With ωB97M-V//r2SCAN+rVV10 with a CCSD(T) cluster correction, we obtain for the etch step (*Si)Si(OH)3 + H2O(g) + NH3(g) → *SiH + NH3(g) + Si(OH)4(g) (H2O breaking the last Si-Si back bond, with NH3 as the proton's relay; once the site has reacted with 2 H2O) on Si(100)-(2×1) surface with every surface dimer terminated by one H per atom (1.18 nm² supercell) (remark: r2SCAN+rVV10 missed its lab check on barriers) an energy barrier from the adsorbed state of 0.71 eV, a transition-state energy relative to the separated reactants of -0.21 eV, a reverse activation energy from the adsorbed products of 1.59 eV and a maximum energy climb along the path through desorption, from any state to a later one of 0.71 eV.
With r2SCAN+rVV10, we obtain for the reaction SnCl4(g) → SnCl3* + Cl* (dissociative adsorption) at two bonded surface atoms (bare Ge and bare Ge) on Ge(110) with H termination away from the reaction site (1.36 nm² supercell) (remark: this method missed its lab check on barriers; no saddle was found) an energy barrier measured from the start of the path of 0.00 eV.